First-principles data

a free-standing (101) film of 5 cation layers cut from tetragonal (P42/nmc) HfO2, indexed on a 3.6 × 3.6 × 5.2 Å cell, bare by r2SCAN on r2SCAN+rVV10 geometries (remark: not checked against measurements; it may have no barrier to the lower form; only metastable) → surface energy (mean of both faces) 1.32 J/m², energy relative to the bulk monoclinic (P21/c) phase 514.6 meV per cation, magnitude of the difference between its faces' vacuum levels 0.00 eV
the reaction Ni(CH2CHCH)* → Ni* + CH2CHCH* on Ni-terminated δ-Ni2Si(100) (axes b < a < c) by harmonic transition-state theory on RPBE//rev-vdW-DF2 (remark: the saddle has no imaginary mode on a rigid slab) → log10 of the forward rate constant in s⁻¹ (200 °C) 9.0, log10 of the forward rate constant in s⁻¹ (300 °C) 9.7, log10 of the forward rate constant in s⁻¹ (400 °C) 10.2, log10 of the backward rate constant in s⁻¹ (300 °C, per site at unit coverages) 10.5